Calculated properties

At the r2SCAN level, GaAl$_2$B$_3$N$_6$ (space group No. 8) (remark: doubtful: it includes the strain energy of another functional's geometry) shows an E$_{form}$ of -1.00 eV/atom.